reaction Ni(CH2CHCH2)2* → Ni(CH2CHCH2)(CH2CCH2)* + H* on Ni-terminated δ-Ni2Si(100) (axes b < a < c) precovered with 2.9 CH2CHCH2 per nm², in-plane cell area 1.05 nm²
functional: harmonic transition-state theory on RPBE//rev-vdW-DF2
remark: the layer rearranges into a higher form than its reference, and a lower one may exist; may be too fast, as any rise to the separated fragments isn't counted
log10 of the unblocked reaction probability per gas-surface encounter at 300 °C (no blocking by the layer): -27.6

reaction Ni(Me-amd)2* → Ni(CH3NC(CH3)NCH2)(Me-amd)* + H* on Ni/Si-terminated NiSi(111) precovered with 3.9 I per nm², 1.54 nm² cell, Me-amd: N,N'-dimethylacetamidinate
functional: harmonic transition-state theory on rev-vdW-DF2
remark: this method missed its lab check on clean surfaces' barriers; the barrier may be far too high, as the path may not begin at the reactant's lowest pose; the layer rearranges into a higher form than its reference, and a lower one may exist; may be too fast, as any rise to the separated fragments isn't counted
log10 of the unblocked reaction probability per gas-surface encounter at 300 °C (no blocking by the layer): 0.0

N2H4* → NH2NH* + H* on Ir(111) with 1.9 hfac ligands per nm² preadsorbed, 1.61 nm² cell, hfac: hexafluoroacetylacetonate
functional: harmonic transition-state theory on optB88-vdW//rev-vdW-DF2
remark: the same calculation in rev-vdW-DF2 missed its lab check on clean surfaces' barriers; the barrier may be too high, as the path starts above the reactants' lowest state; any barrier to entering the layer is left out
log10 of the unblocked reaction probability per gas-surface encounter at 300 °C (no blocking by the layer): 0.0

reaction MoO2Cl2* → MoO2Cl* + Cl* on Si-terminated Mo3Si(110) precovered with 3.7 N(CH3)2 per nm², in-plane cell area 1.35 nm²
functional: harmonic transition-state theory on RPBE//rev-vdW-DF2
remark: the layer rearranges into a higher form than its reference, and a lower one may exist; the search may have missed a lower arrangement of the layer; may be too fast, as any rise to the separated fragments isn't counted
log10 of the unblocked reaction probability per gas-surface encounter at 300 °C (no blocking by the layer): -16.1